formula	space group	case	functional	remark	surface energy [J/m2]	lab value
magnesium metavanadate	No. 12	(010) surface plane, film 3.5 angstroms in thickness	DFT (PBEsol)	-	0.39	-
Al2B2N3P	No. 8	(010) surface plane, film 5.4 angstroms in thickness	PET-MAD-S 1.6 (machine-learned potential)	-	1.19	-
ZrNbC2	R-3m	(11-20) surface, 4.8 Å film	DFT (PBEsol)	-	3.54	-
Co	Fm-3m	(111) surface, 16.2 Å film	EAM (force field)	-	2.33	Co (Fm-3m): mean surface energy = 2.282 J/m² (high temperature, near melting point)
B2 AgMg	No. 221	(110) surface plane, film 7.0 angstroms in thickness	EAM (force field)	-	0.66	-
AlCZr2 MAX phase	No. 194	(11-20) surface plane, film 8.2 angstroms in thickness	PET-MAD-S 1.6 (machine-learned potential)	-	2.08	-
Pb3Sn2S5	C2/m	(010) surface, 8.8 Å film	DFT (LDA)	-	0.42	-
MoW2	No. 67	(110) surface plane, film 5.1 angstroms in thickness	DFT (LDA)	-	3.62	-
GeSiTi	No. 15	(001) surface plane, film 6.5 angstroms in thickness	DFT (PBE)	-	1.68	-
CdMnS2	R3m	(11-20) surface, 4.1 Å film	PET-OMat-S (machine-learned potential)	not the ground state	0.35	-
BGaNP	No. 160	(11-20) surface plane, film 9.6 angstroms in thickness	AM05	doubtful: it includes the strain energy of another functional's geometry	1.30	-
TiAsTe	Immm	(100) surface, 3.5 Å film	DFT (PBEsol)	-	0.87	-
Si2CGe	P3m1	(11-20) surface, 5.2 Å film	DFT (LDA)	doubtful: it includes the strain energy of another functional's geometry	0.93	-
B33 PtZr	-	(001) surface plane, film 8.5 angstroms in thickness	DFT (PBEsol)	-	2.12	-
B2NP	R3m	(11-20) surface, 8.7 Å film	WC	doubtful: it includes the strain energy of another functional's geometry	0.61	-
GaN2Sc	No. 160	(11-20) surface plane, film 8.3 angstroms in thickness	DFT (PBEsol)	-	1.48	-